Simulation summary

According to HSE12s, Sr4Y3Sc5O16 in Pm has a volume of 13.1 Å³ per atom. At the DFT-r2SCAN level, Ta4Au in Fmmm (-3% biaxial strain in the (010) plane, other dimensions held) shows a mean distance to the nearest neighbour of 2.757 Å, a shortest distance from Ta to its first shell of neighbours of 2.754 Å and a longest distance from Ta to its first shell of neighbours of 3.329 Å.